compound; system; theory; remark; stable charge with the Fermi level at the VBM of amorphous InGaZnO4 [e]
single oxygen vacancy flanked by 2 N that substitute for 2 O, near the interface of amorphous SiO2 on amorphous InGaZnO4; 0.8 angstroms inside the InGaZnO4 (amorphous) from interface 1; TASK; "one site in one model; shallow levels aren't counted; involves a charge at which two N have bonded as N2 or its anion; includes a wider rearrangement of the stack; its depth differs with its charge"; 6